DFT results

When TiRbPBr₂ (P6̄m2, hexagonal) is calculated with GGA-PBEsol, the lattice constant a is 4.177 Å, the lattice constant c is 9.568 Å, the density is 3.722 g/cm³, the mean distance to the nearest neighbour is 2.647 Å and the shortest distance between two atoms is 2.412 Å.
When Si substituting for N (next to 1 In and 5 Sc) in Sc5InN6 (C2/m) (1 in 12) is calculated with PET-OMAD-S (machine-learned potential), the substitution energy is 6.4 eV.
We ran PBE+D3(BJ) on Ga₂InSb₃ (010) (Imm2, orthorhombic) (20.2-Å-thick slab) and found that its ionization energy is 4.4 eV.
When BiAgPI (R3m, rhombohedral) is calculated with GGA-PBEsol, the lowest optical phonon at the zone centre (negative if imaginary) is 56.53 cm⁻¹.
We ran PW91 on VTiO₄ (010) (Cmmm, orthorhombic) (13.2-Å-thick slab) and found that its density of states within about 0.2 eV of the Fermi level is 0.361 states/eV per atom, its spin polarisation near the Fermi level is 99.99 % and its largest spin moment on one atom is 1.083 μB.
When a sheet of 2H-SnS2 (P-3m1) (1 layer) is calculated with HSE06, the ionization energy is 7.4 eV. Experiment gives SnS2 (P-3m1) an ionisation energy of 6.44 eV (single crystal, 300 K, slight surface contamination, possible band bending, XPS).
When a Hg substitutional on Cd (site 2 of 2) in GaAlCdS₄ (P2, monoclinic) (1 of 4 replaced) is calculated with MACE-MPA-0 (machine-learned potential), the substitution energy is 1.1 eV.
When a 2D sheet of GeBi₂Te₄ (R3̄m, rhombohedral) (1L) is calculated with rVV10, the ionization energy is 5.4 eV.
We ran GGA-PBEsol on PdFe (101̄0) (R3̄m, rhombohedral) (4.6-Å-thick slab) and found that its net magnetic moment is 1.7 μB/atom.
We ran GGA-PBE on a neutral Al antisite on the P site (site 2 of 3) in Al₄P₃As (R3m, rhombohedral) (32 atoms/cell) (remark: doubtful) and found that its net spin moment of the cell is 0.218 μB and its largest spin moment on one atom is 0.022 μB.
We ran PBE+D3 on In₆Se₃TeS₂ (Cm, monoclinic) (remark: doubtful: it includes the strain energy of another functional's geometry) and found that its energy of mixing from In2SeS and In2SeTe in the R3m structure is -3.446 meV/atom.
When Cu₄NaSb₂ (R3̄m, rhombohedral) is calculated with GGA-PBE, the volume is 19 Å³/atom.
When TiSiN₂O (Cc, monoclinic) is calculated with GGA-PBEsol, the bulk modulus is 108 GPa.
We ran GGA-PBE on a 2D sheet of r-BN (R3m, rhombohedral) (N = 3 layers) (remark: doubtful) and found that its electron affinity is 1.4 eV. In the lab, BN (cubic, F-43m) shows an electron affinity of -0.3 eV.
We ran RPBE on Al₂Mg (I4/mmm, tetragonal) and found that its density of states within about 0.4 eV of the Fermi level is 0.433 states/eV per atom.
When Pb₅S₃SeTe (R3m, rhombohedral) is calculated with LDA, the theoretical band gap is 0.3 eV.
When Al₂ZnP₂I₂ (Fmm2, orthorhombic) is calculated with LDA, the hole mass (harmonic mean over directions) is 0.621 m_e.
We ran LDA on the neutral H interstitial in tetragonal rutile SnO₂ (Sn-rich limit, 24-atom supercell) (remark: doubtful: it includes the strain energy of another functional's geometry) and found that its formation energy is 0.2 eV.
We ran HSE06 on the (010) surface of GeSi3C3Sn (Cm) (10.3 Å film) and found that its theoretical band gap is 0.0 eV.
We ran HSE06@PBE on SnSiGe₂ (110) (I4̄2d, tetragonal) (6.2 Å thick hydrogen-passivated film) and found that its theoretical band gap is 2.0 eV.
We ran r²SCAN on chalcostibite CuSbS₂ (100) (Pnma, orthorhombic) (15.0-Å-thick slab) and found that its surface energy is 0.5 J/m2.
When BiInNi₂ (100) (Pmn2₁, orthorhombic) (6.0-Å-thick slab) is calculated with PW91, the work function is 4.2 eV.
We ran r²SCAN on HgP₄ (010) (P2₁/c, monoclinic) (10.4-Å-thick slab) and found that its surface energy is 0.7 J/m2.
When HfSi (P63/mmc) is calculated with PET-OMat-S (machine-learned potential), the formation energy is -0.4 eV/atom. Experiment gives HfSi (Pnma) a formation enthalpy of -34 kcal/mol (298 K, listed as formation energy).
We ran GGA-PBEsol on a slab cut parallel to the (110) plane of BaTe (thickness: approx. 10 Å) and found that its theoretical smallest direct gap is 1.716 eV.
We ran r²SCAN on Bi2P2Te2S (P2/m) (remark: doubtful: it includes the strain energy of another functional's geometry) and found that its formation energy is 0.2 eV/atom.
We ran RPBE on β-Mg₂Si (111) (14.6-Å-thick slab) (remark: doubtful: it includes the strain energy of another functional's geometry) and found that its surface energy is 0.5 J/m2.
When Cd₃Mg₃S₃Te₂Se (101̄0) (P31m, trigonal) (13.0-Å-thick slab) is calculated with GGA-PBE, the theoretical smallest direct gap is 1.769 eV.
When Ge₂SnSi₃N₈ (Pm, monoclinic) is calculated with GGA-PBEsol, the volume is 12 Å³/atom.
We ran PBE+D3(BJ) on SnSSe (P63mc) (under +1.6% of biaxial strain in the (0001) plane (on the ordered crystal's own axes)) and found that its lattice constant a is 3.814 Å and its lattice constant c is 11.54 Å.
When the (110) surface of NiCuAl (I4mm) (12.3 Å film) is calculated with LDA, the density of states within about 0.2 eV of the Fermi level is 0.441 states/eV per atom.
We ran r²SCAN on the (010) surface of TiCoNi2Al2 (Amm2) (4.0 Å film) and found that its density of states within about 0.2 eV of the Fermi level is 0.689 states/eV per atom.